DFT results

We ran r2SCAN ΔSCF on an O atom (neighbours Ga at 1.80 Å (which has 4 O), Ga at 1.84 Å (4 O), Ga at 2.10 Å (5 O); 2.5 Å from the defect) at an O vacancy (charge 0; the missing O was bonded to 4 Ga; nearest metals Ga at 1.2 Å, Ga at 1.7 Å, Ga at 2.2 Å, Ga at 2.5 Å and Ga at 3.5 Å) in glassy Ga2O3 (remark: not checked against measurements; a learned potential made the glass) and found that its core-level O 1s binding-energy shift (relative to its element's mean in the defect-free film) is -0.10 eV. When an O atom (in C2H7O3Ti; bonded to H and Ti; accepting an H bond from O, donating an H bond to O) of the adsorbed product of the step O-Ti(OMe)3* + H2O → O-Ti(OH)(OMe)2* + MeOH (earlier: Ti(OMe)4 monomer binds at O-H and loses OMe as MeOH) on hydroxylated anatase TiO2(001), with 4.7 terminal OH per nm² (coverage 0.78 per nm²) is calculated with PBEsol ΔSCF on r2SCAN+rVV10 geometries (remark: not checked against measurements; the real surface's full reconstruction is left out; the product may have lower forms), the core-level O 1s binding-energy shift (relative to O bonded to 2 H in gaseous H2O) is -3.20 eV. We ran LAK ΔSCF on r2SCAN geometries on an O atom (of a hydroxyl; neighbours Zn at 2.04 Å (which has 5 O), Zn at 2.06 Å (4 O), In at 2.21 Å (5 O); H at 0.984 Å; 0.98 Å from the defect) at two interstitial H from a split H2 (charge 0; as one H on metal and a hydroxyl; the metals nearest to either H are Zn at 1.7 Å, In at 2.1 Å, Zn at 2.5 Å, Zn at 2.5 Å and In at 2.7 Å) in amorphous InGaZnO4 cooled from the melt at 270 K/ps (remark: a learned potential made the glass) and found that its core-level O 1s binding-energy shift (relative to its element's mean in the defect-free film) is 1.63 eV. We ran r2SCAN ΔSCF on r2SCAN+rVV10 geometries on an O atom (in CH3O3S; bonded to S; accepting 2 H bonds from O) of the adsorbed product of the step OH* + MeSO3H → O3SMe* + H2O on (101)-oriented α-cristobalite SiO2 with a single-silanol surface concentration of 4.9 × 10¹⁴ cm⁻² (0.61 nm⁻² coverage) (remark: not checked against measurements; the product may have lower forms) and found that its core-level O 1s binding-energy shift (relative to O bonded to S in gaseous MeSO3H) is -0.05 eV. When an O atom (neighbours Ga at 1.91 Å (which has 4 O), Ga at 1.92 Å (5 O), Ga at 2.02 Å (5 O), Zn at 2.04 Å (3 O); 2.34 Å from the defect) at an O vacancy holding two H (charge 0; as two H on metals; the missing O was bonded to 1 In, 1 Ga and 2 Zn; nearest metals Zn at 1.9 Å, Zn at 2.0 Å, In at 2.2 Å, Ga at 2.3 Å and Ga at 3.6 Å) in amorphous In-Ga-Zn-O (In:Ga:Zn = 1:4:1) is calculated with HSE06 ΔSCF on r2SCAN geometries (remark: not checked against measurements; a learned potential made the glass; includes a lasting rearrangement of the glass), the core-level O 1s binding-energy shift (relative to its element's mean in the defect-free film) is 0.92 eV. We ran r2SCAN ΔSCF on HSE06 geometries on an O atom (bonded to 2 Ga at 1.83 Å with an angle of 139°; 2.9 Å from the defect's centre; 3.0 Å into the amorphous InGaZnO4 from the interface) at an O vacancy with 2 N in place of 2 O beside it (charge 0; 1.0 Å into the amorphous InGaZnO4 from the interface) in a stack of non-crystalline SiO2 layer over a non-crystalline InGaZnO4 underlayer (remark: atoms' shifts narrowly missed their lab check; one small model of the interface; includes a wider rearrangement of the stack) and found that its core-level O 1s binding-energy shift (relative to the same atom without the defect) is -0.41 eV. When an O atom (bonded to 1 Ga at 1.91 Å, 2 Zn at 2.02 to 2.16 Å and 1 Sn at 2.15 Å; bonded to the added Sn; 1.7 Å into the amorphous InGaZnO4 from the interface) at Sn on Ga's site (charge +1; 3.3 Å into the amorphous InGaZnO4 from the interface) in a stack of amorphous HfO2 on amorphous InGaZnO4 is calculated with HSE06 ΔSCF (remark: atoms' shifts narrowly missed their lab check; one small model of the interface; includes a wider rearrangement of the stack), the core-level O 1s binding-energy shift (relative to the same atom without the defect) is 1.00 eV. We ran HSE06 ΔSCF on r2SCAN+rVV10 geometries on an O atom (bonded to H and Si, and to Hf of the surface; donating an H bond to O) of intact adsorbed SiMe3(OH) on amorphous HfO2 surface with OH at an areal density of 6.7 nm⁻² (0.84 nm⁻² coverage) (remark: not checked against measurements; one small patch, and a learned potential made the glass) and found that its core-level O 1s binding-energy shift (relative to O bonded to H and Si in gaseous SiMe3(OH)) is -1.22 eV. When an O atom (neighbours Ga at 1.85 Å (which has 4 O), Ga at 1.86 Å (5 O), Zn at 2.08 Å (4 O); 3.37 Å from the defect) at an O vacancy with one H 3.9 Å away (charge -1; as H on metal; the missing O was bonded to 1 In and 2 Ga; the metals nearest to the vacant site are In at 1.4 Å, Ga at 1.7 Å, Zn at 2.2 Å, Ga at 2.8 Å and Zn at 3.6 Å) in amorphous In-Ga-Zn-O (In:Ga:Zn = 1:2:1) is calculated with r2SCAN ΔSCF (remark: not checked against measurements; a learned potential made the glass; metals trap two of the electrons, and in HSE06 such forms are almost never as stable as charge +1; without the cell's charged background, about 0.2 eV higher per unit of positive charge), the core-level O 1s binding-energy shift (relative to its element's mean in the defect-free film) is -0.09 eV. We ran r2SCAN ΔSCF on an O atom (neighbours Ga at 1.82 Å (which has 4 O), Ga at 1.85 Å (4 O), Zn at 2.07 Å (5 O); 2.41 Å from the defect) at an O vacancy with one H 2.2 Å away (charge -1; as H on metal; the missing O was bonded to 2 Ga and 1 Zn; the metals nearest to the vacant site are Ga at 1.2 Å, Zn at 1.9 Å, Ga at 2.4 Å, Ga at 2.7 Å and Zn at 3.1 Å) in Ga-Zn-O in the amorphous phase (Ga:Zn at. ratio 2:1) (remark: not checked against measurements; a learned potential made the glass; metals trap two of the electrons; without the cell's charged background, about 0.2 eV higher per unit of positive charge) and found that its core-level O 1s binding-energy shift (relative to its element's mean in the defect-free film) is -0.42 eV. We ran HSE06 ΔSCF on an O atom (bonded to 3 Zr at 1.94 to 2.27 Å; 2.5 Å from the defect's centre; 3.4 Å into the amorphous ZrO2 from the SiO2/ZrO2 interface nearest the channel's lower face) at interstitial O (charge -2; 3.2 Å into the amorphous ZrO2 from the SiO2/ZrO2 interface nearest the channel's lower face) in a stack of ZrO2 on SiO2/Si(001) (remark: atoms' shifts narrowly missed their lab check; one small model of the interface; includes a wider rearrangement of the stack; includes this model's interface dipole) and found that its core-level O 1s binding-energy shift (relative to the mean line inside the amorphous SiO2 on the channel's upper face without the defect) is -1.72 eV. We ran r2SCAN ΔSCF on an O atom (of a hydroxyl; neighbours Zn at 2.02 Å (which has 4 O), Zn at 2.09 Å (4 O), In at 2.33 Å (6 O); H at 0.967 Å; 0.97 Å from the defect) at interstitial H (charge +1; as a hydroxyl; nearest metals Zn at 2.4 Å, Zn at 2.5 Å, Zn at 2.5 Å, In at 2.8 Å and Zn at 2.9 Å) in In-Zn-O in the amorphous phase (In:Zn at. ratio 2:1) (remark: a learned potential made the glass; without the cell's charged background, about 0.2 eV higher per unit of positive charge) and found that its core-level O 1s binding-energy shift (relative to its element's mean in the defect-free film) is 2.02 eV. We ran PBEsol ΔSCF on HSE06 geometries on an O atom (bonded to 2 Al at 1.79 to 1.83 Å and 1 Zn at 2.11 Å; 4.1 Å from the defect's centre; 0.6 Å into the amorphous Al2O3 from the interface) at an O vacancy with 2 N in place of 2 O beside it (charge +2; 1.2 Å into the amorphous Al2O3 from the interface) in a stack of amorphous Al2O3 on amorphous InGaZn4O7 (remark: atoms' shifts narrowly missed their lab check; one small model of the interface; includes a wider rearrangement of the stack) and found that its core-level O 1s binding-energy shift (relative to the mean line inside the amorphous Al2O3 without the defect) is 0.47 eV, its initial-state part of the O 1s shift (relative to the mean line inside the amorphous Al2O3 without the defect) is 1.02 eV and its final-state (screening) part of the O 1s shift (relative to the mean line inside the amorphous Al2O3 without the defect) is -0.55 eV. When an O atom (bonded to H and P; one of 2 alike) of intact adsorbed BuPO3H2 on bare (111)-oriented copper surface (0.67 nm⁻² coverage) is calculated with r2SCAN ΔSCF on r2SCAN+rVV10 geometries (remark: not checked against measurements), the core-level O 1s binding-energy shift (relative to O bonded to H and P in gaseous BuPO3H2, after adding the adsorbate-free surface's work function) is -1.59 eV, the initial-state part of the O 1s shift (relative to O bonded to H and P in gaseous BuPO3H2, after adding the adsorbate-free surface's work function) is 0.95 eV and the final-state (screening) part of the O 1s shift (relative to O bonded to H and P in gaseous BuPO3H2, after adding the adsorbate-free surface's work function) is -2.54 eV. We ran PBEsol ΔSCF on r2SCAN geometries on the Sr–Si complex (SrLa–SiLa) in hexagonal lanthanum(III) oxide (charge 0, atom: O with 1 Si at 1.65 Å, 2 La at 2.62 to 2.63 Å and 1 Sr at 2.90 Å, 1.6 Å from the defect) (remark: such values missed their lab check) and found that its core-level O 1s binding-energy shift (relative to the same site in the perfect crystal) is 0.88 eV and its core-level O 1s binding-energy shift (relative to the mean over O's sites in the perfect crystal) is 1.01 eV. When an O atom (neighbours In at 2.14 Å (which has 5 O), In at 2.15 Å (6 O), In at 2.21 Å (5 O), In at 2.38 Å (6 O); 2.42 Å from the defect) at an O vacancy (charge 0; the missing O was bonded to 4 In; nearest metals In at 2.0 Å, In at 2.2 Å, In at 2.5 Å, In at 2.5 Å and In at 3.4 Å) in glassy In2O3 is calculated with LAK ΔSCF on r2SCAN geometries (remark: not checked against measurements; a learned potential made the glass; it may ionize in a larger cell), the core-level O 1s binding-energy shift (relative to its element's mean in the defect-free film) is -0.33 eV. We ran HSE06 ΔSCF on an O atom (bonded to 3 Zr at 2.03 to 2.19 Å; 2.3 Å from the defect's centre; 1.5 Å into the amorphous ZrO2 from the interface) at an O vacancy (charge 0; 0.1 Å into the amorphous Al2O3 from the interface) in a stack of non-crystalline ZrO2 layer over a non-crystalline Al2O3 underlayer (remark: atoms' shifts narrowly missed their lab check; one small model of the interface) and found that its core-level O 1s binding-energy shift (relative to the mean line inside the amorphous ZrO2 without the defect) is -0.39 eV. We ran r2SCAN ΔSCF on an O atom (of a hydroxyl; neighbours In at 2.24 Å (which has 6 O), In at 2.40 Å (6 O), In at 2.47 Å (6 O); H at 0.977 Å; 0.98 Å from the defect) at interstitial H (charge +1; as a hydroxyl; nearest metals In at 2.4 Å, In at 2.6 Å, In at 2.6 Å, In at 2.8 Å and In at 2.9 Å) in In-Ga-O in the amorphous phase (In:Ga at. ratio 3:1) (remark: a learned potential made the glass; without the cell's charged background, about 0.2 eV higher per unit of positive charge) and found that its core-level O 1s binding-energy shift (relative to its element's mean in the defect-free film) is 1.31 eV. We ran r2SCAN ΔSCF on an O atom (of a hydroxyl; neighbours Zn at 1.98 Å (which has 4 O), In at 2.31 Å (5 O), In at 2.49 Å (5 O); H at 0.978 Å; 0.98 Å from the defect) at interstitial H (charge -1; as a hydroxyl; nearest metals Zn at 2.4 Å, In at 2.5 Å, Zn at 2.7 Å, In at 2.9 Å and In at 3.0 Å) in amorphous In-Ga-Zn oxide (In:Ga:Zn = 2:1:2) (remark: a learned potential made the glass; it may ionize in a larger cell; metals trap two of the electrons, and in HSE06 such forms are almost never as stable as charge +1; without the cell's charged background, about 0.2 eV higher per unit of positive charge) and found that its core-level O 1s binding-energy shift (relative to its element's mean in the defect-free film) is 0.95 eV. We ran HSE06 ΔSCF on r2SCAN+rVV10 geometries on an O atom (in a molecule with no bond to the surface; bonded to H and C; accepting an H bond from N, donating an H bond to N) of intact adsorbed EtCOOH on NH2/NH-terminated β-Si3N4(0001) with 6.0 NH2 nm⁻² and 6.0 NH nm⁻² (0.67 nm⁻² coverage) (remark: not checked against measurements) and found that its core-level O 1s binding-energy shift (relative to O bonded to H and C in gaseous EtCOOH) is -3.34 eV. When an O atom (in C6H17HfN2O; bonded to H and Hf, and to Zr of the surface) of the adsorbed product of the step O-Hf(NEtMe)3* + H2O → O-Hf(NEtMe)2(OH)* + HNEtMe (earlier: Hf(NEtMe)4 binds at O-H and loses NEtMe as HNEtMe) on hydroxylated monoclinic ZrO2(001), with 7.5 bridging OH per nm² (coverage 0.93 per nm²) is calculated with PBEsol ΔSCF on r2SCAN+rVV10 geometries (remark: not checked against measurements; the product may have lower forms), the core-level O 1s binding-energy shift (relative to O bonded to 2 H in gaseous H2O) is -3.21 eV. When an O atom (bonded to 1 H at 1.00 Å and 1 Si at 1.61 Å with an angle of 112°; bonded to the added H; 2.0 Å into the amorphous SiO2 from the interface) at interstitial H (charge -1; 1.2 Å into the amorphous SiO2 from the interface) in a stack of SiO2 on 4H-SiC(1-100) is calculated with r2SCAN ΔSCF on HSE06 geometries (remark: atoms' shifts narrowly missed their lab check; one small model of the interface; its carriers may lie in a trap of the stack's own; the H stays a proton, with its electrons on the stack's own atoms), the core-level O 1s binding-energy shift (relative to the mean line inside the amorphous SiO2 without the defect) is -2.21 eV. When an O atom (neighbours Zn at 1.96 Å (which has 4 O), Zn at 1.96 Å (4 O), Zn at 2.00 Å (4 O), Zn at 2.08 Å (5 O)) in amorphous In-Zn oxide (In:Zn = 1:5) (defect-free, quenched sample 5) is calculated with HSE06 ΔSCF on r2SCAN geometries (remark: not checked against measurements; a learned potential made the glass), the core-level O 1s binding-energy shift (relative to its element's mean in the defect-free film) is -0.14 eV. We ran LAK ΔSCF on r2SCAN geometries on an O atom (neighbours Ga at 1.82 Å (which has 4 O), Zn at 1.92 Å (4 O), Zn at 1.94 Å (4 O)) in Ga-Zn-O in the amorphous phase (Ga:Zn at. ratio 1:2) (melt-quench model no. 3, without defects) (remark: not checked against measurements; a learned potential made the glass) and found that its core-level O 1s binding-energy shift (relative to its element's mean in the defect-free film) is -0.67 eV.